Simulation summary

A hydroxyl's H at interstitial H (charge +1) in amorphous InGaZnO4 of low density (4.75 g/cm³) was studied in LAK on r2SCAN geometries (remark: such values missed their lab check, which had only other elements; a learned potential made the glass; some sites aren't minima in HSE06; some sites include a lasting rearrangement of the glass), where its mean magnitude of the ²H quadrupolar coupling constant C_Q over 32 sites equals 0.253 MHz, its lowest absolute value of C_Q(²H) across 32 sites equals 0.111 MHz, its max abs(C_Q) for ²H over 32 sites equals 0.313 MHz, its 1σ dispersion in the magnitude of C_Q (e²qQ/h) for ²H over 32 sites equals 0.050 MHz, its avg. absolute ²H QCC (C_Q, 4 sites, attached O bonded to 1 Ga + 1 Zn) equals 0.242 MHz and its size of the quadrupole coupling C_Q of ²H (mean over the 4 sites where its O is bonded to 2 In) equals 0.289 MHz.